Formula & Space group & Case & Method & Result \\
\hline
W3O & P-31c, No. 163 & - & GGA-PBEsol & density of states within about 0.4 eV of the Fermi level 0.695 states/eV per atom \\
Ga4Al4N7As & Pm, No. 6 & ε_[100] = -0.8%, uniaxial & PBE+D3(BJ) & density of states within about 0.4 eV of the Fermi level 0.052 states/eV per atom \\
B3NSb2 & P3m1, No. 156 & - & GGA-PBE & density of states within about 0.4 eV of the Fermi level 0.179 states/eV per atom \\
NbMoPt4Si6 & Pm, No. 6 & ε_[010] = -0.5%, uniaxial & GGA-PBEsol & density of states within about 0.4 eV of the Fermi level 0.222 states/eV per atom; energy relative to the unstrained cell 0.226 meV/atom; uniaxial stress, positive in tension -0.966 GPa \\
Sn4SSeTe6 & Pm, No. 6 & - & rev-vdW-DF2 & density of states within about 0.4 eV of the Fermi level 0.557 states/eV per atom \\
Ga3N2Sb & P3m1, No. 156 & - & GGA-PBEsol & density of states within about 0.4 eV of the Fermi level 0.185 states/eV per atom \\
W2MoReS8 & P3m1, No. 156 & -0.8% (11-20) biaxial strain & PBE+D3(BJ) & density of states within about 0.4 eV of the Fermi level 0.246 states/eV per atom; energy relative to the unstrained cell 1.183 meV/atom; mean in-plane stress, positive in tension -1.214 GPa \\
Fe7Co4Ni3 & Pm, No. 6 & - & TPSS & density of states within about 0.4 eV of the Fermi level 1.002 states/eV per atom; spin polarisation near the Fermi level -42.90 %; largest spin moment on one atom 2.577 μB \\
Ti3V3C4Si2 & P3m1, No. 156 & - & AM05 & density of states within about 0.4 eV of the Fermi level 0.449 states/eV per atom \\
TaSiC2 & P3m1 & - & GGA-PBE & density of states within about 0.4 eV of the Fermi level 0.286 states/eV per atom \\
Hg4Cr2As3I3 & Pm & no spin & SCAN & density of states within about 0.4 eV of the Fermi level 0.826 states/eV per atom \\
ZnNb2Se6 & P42/mnm, No. 136 & pressure: 8 GPa & GGA-PBEsol & density of states within about 0.4 eV of the Fermi level 0.471 states/eV per atom \\
Li7Sn2 & Cmmm & - & r2SCAN+rVV10 & density of states within about 0.4 eV of the Fermi level 0.146 states/eV per atom \\
Ti7CN6 & R-3m & -1.2% uniaxial strain along [1-100] & r²SCAN & density of states within about 0.4 eV of the Fermi level 0.378 states/eV per atom; energy relative to the unstrained cell 2.140 meV/atom; uniaxial stress, positive in tension -5.939 GPa \\
ZrTaW2Si8 & C222, No. 21 & ε_[100] = -3%, uniaxial & r²SCAN & density of states within about 0.4 eV of the Fermi level 0.347 states/eV per atom \\
Ba2YCu3O8 & P4/mmm, No. 123 & -2% (001) biaxial strain & r²SCAN & density of states within about 0.4 eV of the Fermi level 0.398 states/eV per atom; mean in-plane stress, positive in tension -7.516 GPa \\